As measured, unstrained GaN (2H, P63mc) has a band gap of 3.39 eV (direct). With r2SCAN, we obtain for GaN (under +4.5% shear between [112̄0] and [11̄00]) a theoretical E_g of 2.20 eV. Calculations on Hf5Ni3 [P4/mmm] with r2SCAN yield a lowest optical phonon frequency at Γ (imaginary shown as negative) of 36.86 cm-1.